At the r2SCAN level, the Y3BiO6 (11-20) surface in No. 148 shows a surface energy σ of 0.92 J/m². At the r2SCAN+rVV10 level, the NiGeSb (010) surface in No. 14 (no spin) shows a surface energy σ of 1.14 J/m². According to r2SCAN, the Co14Pd (110) surface in No. 136 has a surface energy σ of 2.11 J/m². At the r2SCAN level, the Ra2Pb(AsO4)2 (10-11) surface in No. 166 shows a surface energy σ of 0.39 J/m². At the r2SCAN level, the LaHSiO3 (10-10) surface in No. 190 shows a surface energy σ of 0.97 J/m². According to r2SCAN+rVV10, the Ca2NbO4 (001) surface in No. 61 has a surface energy σ of 1.07 J/m². According to r2SCAN, the Ta4Ir (231) surface in No. 87 has a surface energy σ of 2.96 J/m². At the r2SCAN+rVV10 level, the La16Pd15GeSb32 (101) surface in No. 121 shows a surface energy σ of 0.97 J/m².